Computed values

Calculations on the reaction Hf(NMe2)4 → C8H23HfN4* + H* (by C-H scission; Hf(NMe2)4 = tetrakis(dimethylamido)hafnium) at a full inhibitor layer of butyl(dimethylamino)dimethylsilane (bound by SiMe2(nBu)(NMe2) → SiC8H20N* + ½ H2; 2.0 per nm²), less one molecule per cell, on bare W(110) surface (1.48 nm² cell, gas at 10 Pa) with transition-state theory on r²SCAN+rVV10 (remark: not checked against measurements; other bonds change too; with estimated vibrations) yield a log k_b (base 10, backward reaction, s⁻¹) at 250 °C of -1.5.